First-principles data

PBEsol run on Ba2LaHfO6 (C2/m) finished: electronic DOS in a window of about ±0.4 eV centered on the Fermi energy = 0.816 states/eV per atom